| Formula | System | Functional | Remark | Log10 of the net rate per site in s⁻¹, ignoring competing reactions (150 °C) | Log10 of the net rate per site in s⁻¹, ignoring competing reactions (250 °C) | Log10 of the net rate per site in s⁻¹, ignoring competing reactions (350 °C) |
|---|---|---|---|---|---|---|
| amorphous HfO2 with 6.7 OH per 100 Å² of surface | reaction O-[C3H9Si]* + InCp → O-In* + [C3H9Si]C5H5 (InCp = (cyclopentadienyl)indium) at a full inhibitor layer of (dimethylamino)trimethylsilane (bound by SiMe3(NMe2) + H* → SiC3H9* + C2H7N; 2.5 per nm²), 1.19 nm² cell, gas at 10 Pa | transition-state theory on rev-vdW-DF2//r2SCAN+rVV10 | not checked against measurements; a higher saddle may lie on the way; from a constrained structure, not a true saddle; one patch of a glass that a learned potential made; with estimated vibrations | -26.2 | -21.1 | -17.6 |